Calculated properties

[GGA-PBEsol] Ag2CuSb (space group Pmn21): density of states within about 0.2 eV of the Fermi energy = 0.240 states/eV per atom
[r²SCAN] AgCu(11-20) surface (space group P3m1), 8.2 Å film: density of states within about 0.2 eV of the Fermi energy = 0.272 states/eV per atom
[PBE+D4] AuGa(001) surface (space group Pnma), 16.1 Å film (remark: doubtful): density of states within about 0.2 eV of the Fermi energy = 0.351 states/eV per atom
[LDA] MoSi2-type Ti2Zn: density of states within about 0.2 eV of the Fermi energy = 1.008 states/eV per atom, Fermi velocity averaged over the Fermi surface = 2.726 10⁵ m/s